## Sc5Cl8 (C2/m)
optB88-vdW//rev-vdW-DF2 results
remark: not checked against measurements; has imaginary modes; open d shells are described poorly without a U
heat of formation at 298 K from solid scandium and Cl2 gas at 1 bar, with harmonic phonons: -2.030 eV/atom

## amorphous InGaZnO_x (In/Ga/Zn molar ratio 2/3/1), In atom (bonded to 5 O and 1 H; to 6 O without the defect; 1.86 Å from the defect) at an O vacancy holding one H (charge -1; as H on metal; the missing O was bonded to 2 In and 1 Ga; nearest metals Ga at 1.8 Å, In at 2.2 Å, In at 2.2 Å, Ga at 3.4 Å and In at 3.5 Å)
r2SCAN results
remark: not checked against measurements; a learned potential made the glass; it may ionize in a larger cell; metals trap two of the electrons, and in HSE06 such forms are almost never as stable as charge +1; includes a lasting rearrangement of the glass; without the cell's charged background, about 0.2 eV higher per unit of positive charge; with the core hole its sign may differ
ΔEB(In 1s, initial state) with respect to the pristine-film In average: 0.03 eV
initial-state In 1s core-level binding energy shift relative to the same atom in the defect-free structure: 0.15 eV

## β-Ga2O3 (C2/m), Be(Ga) defect, 4i Wyckoff site, 4 O neighbours, mean distance 1.85 Å
DD-RSH-CAM results
remark: the host's gap may be too wide; this method missed its lab check
(3+/2+) CTL above the VBM: 1.09 eV
(3+/2+) CTL below the CBM: 4.65 eV
(0/1-) CTL above the VBM: 2.62 eV
(0/1-) CTL below the CBM: 3.12 eV

## bond-breaking step that turns adsorbed Hf(NH3)Br4 into adsorbed Hf(NH3)Br3 plus bromine adatom on Hf/N-terminated HfN(100)
harmonic transition-state theory on RPBE//rev-vdW-DF2 results
remark: the program warned about an electronic state
log₁₀ of the forward rate constant kf (s⁻¹) at 200 °C: 5.1
log₁₀ of the forward rate constant kf (s⁻¹) at 300 °C: 6.4
log₁₀ of the forward rate constant kf (s⁻¹) at 400 °C: 7.4
log10 kb (s⁻¹ per site, unit coverages) at 300 °C: 8.4

## Cu2O(100) with 5.6×10¹⁴ cm⁻² bridging OH (copper native oxide model), reaction O-H* + HfCp2Cl2 → O-Hf(C5H5)2Cl* + HCl (HfCp2Cl2 = dichlorobis(cyclopentadienyl)hafnium), simulation cell cross-section 1.43 nm²
r²SCAN+rVV10 results
remark: not checked against measurements
reaction energy before product desorption, relative to the separated reactants: -0.75 eV
ΔE_rxn (separated reactants → separated products): -0.37 eV
overall reaction energy, separated reactants to separated products (annealed surface): -0.55 eV
desorption energy of the gaseous by-product: 0.38 eV

## Si–O bond cleavage in SiH2(OH)–OSiH3 (HSQ cluster model) by H3PO4 in aqueous solution, with 3 extra explicit water molecules and 1 M etchant, via an associative route
ωB97M-V/C-PCM//B3LYP-D4 results
remark: this method missed its lab check
complexation free energy at 25 °C (reactant complex minus separated reactants): 23.1 kJ/mol
free energy of the Si–O bond-forming transition state TS1 relative to the isolated reactants at 25 °C: 60.0 kJ/mol
relative Gibbs energy of the intermediate adduct (25 °C, separated reactants taken as zero): 55.4 kJ/mol
ΔG(separated reactants → TS2) for Si–O bond cleavage with transfer of hydrogen at 25 °C: 61.6 kJ/mol
relative Gibbs energy of the post-reaction complex (25 °C, separated reactants as zero): 37.8 kJ/mol

## hydroxylated α-quartz SiO2(0001) with 9.7 geminal silanols per nm², etch step (*O)SiF3 + H2O(g) → *OH + SiF3(OH)(g) (H2O breaking the last Si-O back bond; once the site has reacted with 1 HF), 1.44 nm^2 surface supercell
transition-state theory on HSE06-D3(BJ)//r²SCAN+rVV10 results
remark: r2SCAN+rVV10 missed its lab check on barriers
lg(r/s⁻¹) per free surface site at 25 °C, starting from the gas at a pressure of 1 Torr: -13.3
lg(r/s⁻¹) per free surface site at 250 °C, starting from the gas at a pressure of 1 Torr: -7.2
lg(r/s⁻¹) per free surface site at 600 °C, starting from the gas at a pressure of 1 Torr: -3.8
log10 of the rate constant (s⁻¹) from the adsorbed state at 25 °C: -7.4
log10 of the rate constant (s⁻¹) from the adsorbed state at 250 °C: 1.3
log10 of the rate constant (s⁻¹) from the adsorbed state at 600 °C: 6.0

## an isolated pair of neutral Be and Ni atoms, lowest electronic state found, relative to the separate atoms
scalar-relativistic r²SCAN results
remark: not checked against measurements
interatomic potential energy U(r) at r = 0.8 Å: 42.87 eV
interatomic potential energy U(r) at r = 0.9 Å: 24.42 eV
interatomic potential energy U(r) at r = 1 Å: 13.99 eV
interatomic potential energy U(r) at r = 1.1 Å: 7.860 eV
interatomic potential energy U(r) at r = 1.2 Å: 4.094 eV
interatomic potential energy U(r) at r = 1.3 Å: 1.716 eV

## tetragonal (P42/nmc) ZrO2 with Sc on 12.5% of the cation sites and Nb on 12.5% of the cation sites, stress-free, one quasi-random Zr24Sc4Nb4O64 cell
r2SCAN results
remark: the same calculation in r2SCAN+rVV10 missed its lab check
ΔE relative to the polar Pca2_1 phase: 24.2 meV per formula unit

## Hf(NEtMe)4 adsorbed on hydroxylated monoclinic HfO2(-111), with 2.3 terminal OH and 2.3 bridging OH per nm², not dissociated, surface concentration 0.76E14 cm-2
RPBE-D3//r²SCAN+rVV10 results
remark: not checked against measurements
binding energy to the surface (negative if bound): -1.80 eV

## Pd2Si (P-62m), 0.2 at.% excess Si
RPBE + transition-state theory with r²SCAN vibrations results
remark: the same calculation in r2SCAN missed its lab check on diffusion in compounds; a lower path may exist; the crystal distorts easily, so it may depend on the cell
activation energy for net-transport (non-tracer) diffusion of Si in the basal plane at 300 °C: 2.12 eV

## bare Ru(0001) versus methylated amorphous SiO2 (SiOCH model) with 2.8 Si-CH3 per nm² and 1.4 OH per nm², initial uptake of tricarbonyl(trimethylenemethane)ruthenium after the inhibitor thiophene (100 Pa; a layer with a one-molecule gap in each cell wherever it stays), 10 Pa precursor partial pressure
transition-state theory on rev-vdW-DF2//r²SCAN+rVV10 (no better than guessing on published processes) results
remark: this method missed its lab check on sticking probabilities; first steps on ideal surfaces, not a film's selectivity; one patch of a glass that a learned potential made; the slab may have a lower form; this approach missed its lab check on selectivity; uptake on Ru(0001) is rough; uptake on SiOCH may be too low
decadic logarithm of the uptake rate ratio r(Ru(0001))/r(SiOCH) at 150 °C: 9.7

## amorphous WO3 slab with a surface OH density of 4.1 per nm², modeling the native oxide on tungsten, reaction O-H* + MoCl5 → O-MoCl4* + HCl at a full inhibitor layer of bis(dimethylamino)dimethylsilane (bound by SiMe2(NMe2)2 + 2 H* → SiC4H13N* + C2H7N; 2.0 per nm²), less one molecule per cell,, 1.46 nm² slab cell, gas phase at 10 Pa
transition-state theory on optB88-vdW//r²SCAN+rVV10 results
remark: not checked against measurements; a structure isn't fully relaxed; from a constrained structure, not a true saddle; one patch of a glass that a learned potential made; with estimated vibrations
activation energy of the reaction from the adsorbed state, from the local Arrhenius slope at 400 °C: 0.42 eV
log10[k(400 °C)/s⁻¹] for the adsorbed precursor state reacting: 10.1
log10 of the reactive sticking coefficient at 400 °C: 0.0

## SiH2Cl2 adsorbed on bare Al(111), coverage 0.91 per nm², intact
r²SCAN+rVV10 results
remark: partly dissociated, with a bond stretched by over 18%; at best metastable, as a reacted form is lower in r2SCAN+rVV10
work function shift upon adsorption: 0.34 eV

## breaking of the Si-Ge bond in a cluster model of SiGe, Si(GeH3)(OH)2-GeH3, on reaction with H2F3⁻ in the aqueous phase, with 3 extra explicit water molecules and 1 M etchant, via an associative route
ωB97M-V/C-PCM//B3LYP-D4 results
remark: this method missed its lab check; the change with temperature is unreliable; ωB97M-V's barriers for Ge and SiGe are far above those from measured etch rates
log10 of the Eyring rate constant per bond (s⁻¹) at 80 °C and 1 M etchant: 4.3

## decomposition of surface-bound MoO2(C2H5)Br to surface-bound MoO2(C2H4)Br and hydrogen adatom on Mo(110)
rev-vdW-DF2 results
remark: this method puts whole depositions too far uphill
reaction energy relative to isolated adsorbed species, without coadsorbate interactions: -0.63 eV

## t-phase Hf0.5Zr0.5O2 (space group P42/nmc), coherent with the (111) plane of the polar phase at +1% biaxial strain, in its own most stable orientation, one SQS supercell (Hf16Zr16O64)
r²SCAN+rVV10 results
cell volume normalised by the number of cation sites: 33.57 Å3
mean in-plane stress (tensile positive): 2.2 GPa

## an isolated pair of neutral Mg and Ir atoms, lowest electronic state found, head-on collision, by centre-of-mass energy
scalar-relativistic CCSD(T) results
remark: not checked against measurements; lacks spin-orbit coupling, which matters here; less sure, as one determinant describes the pair poorly
minimum interatomic separation R_min in a collision at 1 eV: 1.929 Å
minimum interatomic separation R_min in a collision at 3 eV: 1.748 Å

## pseudomorphic Cu on W(110)
RPBE results
remark: the same calculation in r2SCAN+rVV10 missed its lab check on wetting
film growth energy per atom for ML 1 with unstrained bulk metal as the reference (negative sign = wetting): -0.34 eV
formation energy per atom of monolayer 2 relative to the unstrained bulk metal: 0.04 eV
formation energy per atom of monolayer 3 relative to the unstrained bulk metal: 0.15 eV
Δγ for the first monolayer, bulk-metal reference: -0.75 J/m^2
cohesive energy per atom of the first monolayer on the substrate, including film–substrate bonding, vs. free atoms (positive = bound): 3.37 eV
energy per film atom to move the first monolayer from on top of the substrate to just below its top layer: 1.39 eV

## cyclo[CH2CH2CHCHCH]* on Ru/Si-terminated CsCl-type RuSi(110)
RPBE//rev-vdW-DF2 results
remark: the same calculation in rev-vdW-DF2 missed its lab check
E_form using CH4 gas and H2 gas as references: 6.17 eV

## rutile TiO2 (P42/mnm), v(Ti) defect, charge -1, spin 1/2, about C1 symmetry, nucleus: O with 3 Ti at 1.89 to 2.03 Å, 2.46 Å from the atom with the most spin
r²SCAN on HSE06 geometries results
remark: this charge is never the stable one; the state is in doubt
atomic spin population (Voronoi partitioning): 0.038 electrons

## single gas-phase pair of neutral Al and As atoms, lowest-lying state found, unrestricted orbitals
scalar-relativistic r²SCAN results
⟨S²⟩ at 1.1 Å: 0.00
⟨S²⟩ at 1.2 Å: 0.00
⟨S²⟩ at 1.3 Å: 0.00
⟨S²⟩ at 1.4 Å: 0.00
⟨S²⟩ at 1.5 Å: 0.00
⟨S²⟩ at 1.6 Å: 0.00

## charge-compensated Sc-doped tetragonal HfO2 (P42/nmc) with Sc on 6.25% of cation sites and vacancies on 1.56% of O sites, coherent with the (111) plane of the polar phase at +2% biaxial strain, in its own most stable orientation, one SQS supercell (Hf30Sc2O63)
r²SCAN+rVV10 results
remark: not checked against measurements; the tetragonal cell is distorted, and is tetragonal only on average
min(apc, bpc, cpc): 5.078 Å
intermediate axis length of the pseudocubic unit cell: 5.078 Å
maximum pseudocubic lattice parameter: 5.196 Å

## bare β-Si3N4(0001), band of the rock of CH3 bonded to N (mixed with the rock of CH3 bonded to C; twist of CH2 bonded to C and N; the highest in wavenumber of 3 such; one mode per cell) at the reacting site after the step Hf(NEtMe)4 → Hf(NEtMe)3* + NEtMe*, 1.5 nm² cell
rev-vdW-DF2 results
remark: such values missed their lab check in r2SCAN+rVV10; the product may have lower forms
harmonic frequency: 1206 cm^-1

## 4-formula-unit SrTiO3 perovskite supercell with 3 Ba substituted for Sr, lowest arrangement found, (001) film at +3% biaxial strain, space group Pmm2, pseudocubic axes a ≤ b
PBEsol results
remark: not checked against measurements; for one orientation of the dopants; omits the quantum motion that keeps real SrTiO3 non-polar; includes local shifts around the defects
average polar displacement of Ti along a: 0.172 Å
average Ti polar off-centering along b: 0.172 Å
mean polar off-centring of titanium along the c axis: 0.000 Å

## epitaxial Pt strained to the in-plane lattice of Pd(111)
PBEsol results
remark: the same calculation in r2SCAN+rVV10 missed its lab check on wetting; the program warned about an electronic state
cohesive energy per atom of the first monolayer on the substrate, including film–substrate bonding, vs. free atoms (positive = bound): 6.45 eV

## CI3⁺ + I + 2e⁻ channel in electron ionization of gaseous CI4
ωB97M-V//ωB97X-D3(BJ) results
thermodynamic threshold (T = 0 K): 9.07 eV

## bare RuAl (110) substrate, F atom (bonded to C; one of 6 alike) of intact adsorbed hexafluoroacetylacetone (enol), surface coverage 1.00 nm⁻²
PBEsol ΔSCF on r²SCAN+rVV10 geometries results
remark: its lab check passed, but had no case like this
Fermi-referenced F 1s XPS binding energy calibrated to a single measured peak: 687.41 eV

## Si(100) (2×1) dimer surface, one OH and one H per dimer, OH on the same-side atom of successive dimers, reaction O-H* + GaMe3 → O-GaMe2* + CH4 (first ligand exchange), periodic surface cell, 1.18 nm²
transition-state theory on ωB97M-V//r²SCAN+rVV10 with a CCSD(T) cluster correction results
remark: r2SCAN+rVV10 missed its lab check on barriers
log10 of the rate constant in s⁻¹ from the adsorbed state at 300 °C: 4.3
log10 of the rate constant in s⁻¹ from the adsorbed state at 400 °C: 5.6

## Sc5Sn3 (P63/mcm), crystal structure from r2SCAN
PBEsol results
ballistic-limit conductance per cross-sectional area, current crossing the (0001) plane: 0.223 ×10¹⁵ S/m²
ballistic-limit conductance per cross-sectional area, current crossing the (10-10) plane: 0.193 ×10¹⁵ S/m²
ballistic-limit conductance per cross-sectional area, current crossing the (11-20) plane: 0.192 ×10¹⁵ S/m²
ballistic-limit conductance per cross-sectional area, current crossing the (10-11) plane: 0.214 ×10¹⁵ S/m²

## TaSi2 (P6222), off-center Cl on Ta's site
r2SCAN results
remark: not checked against measurements
defect formation energy relative to the lowest-energy Cl site at the Ta-rich limit where a native defect becomes spontaneous: 4.92 eV
defect formation energy relative to the lowest-energy Cl site at the Si-rich limit where a native defect becomes spontaneous: 0.00 eV
relative formation energy of Cl (most stable site = 0) at chemical potentials midway between the two limits: 1.80 eV

## the reaction BH2OC(CH3)(CHC(CH3)(O))* → BHOC(CH3)(CHC(CH3)(O))* + H* on Ru(0001)
optB88-vdW//rev-vdW-DF2 results
remark: not checked against measurements
reaction energy relative to isolated adsorbed species, without coadsorbate interactions: -0.11 eV